Computed values

## tantalum niobium oxide TaNbO₅ in P2₁/m, uniaxially strained by -1.2% along [010]
PET-OMat-S (machine-learned potential) results
energy relative to the unstrained structure: 1.444 meV/atom
uniaxial stress (+ tensile, − compressive): -2.668 GPa